Calculations on C-site Gd (GdC) in 4H-SiC (4H structure, Gd displaced from the quasi-cubic C site on relaxation, defect charge +2, 1 unpaired spin, no electron-phonon scattering, orientational average) with PBEsol (partly with r²SCAN force constants) + T-matrix and Boltzmann transport (remark: the same calculation in r2SCAN missed its lab check on dopants that give free carriers; the defect's scattering is probably a little low; leaves out scattering by the defect's spin or reorientation; may not be converged in the phonon mesh; rough, as it's largely extrapolated to long waves; from a small supercell, whose images affect the defect strongly; rough, as its distortion may be an artifact of one k-point) yield a phonon thermal conductivity at room temperature and a defect density of 1 × 10²¹ cm⁻³ of 20.8 W/mK.
With HSE06 (partly with r²SCAN force constants) + T-matrix and Boltzmann transport, we obtain for Zn-site Ir (IrZn) in rhombohedral ZnInGaO4 (R3m) (ordered structure, charge state +3, phonon-carrier scattering neglected, defect concentration 1×10²⁰ cm⁻³, directionally averaged) (remark: the same calculation in r2SCAN missed its lab check on dopants that give free carriers; the real, disordered material conducts heat much less well) a LTC at room temperature with the defect modelled solely by its mass difference ΔM of 18.7 W/mK.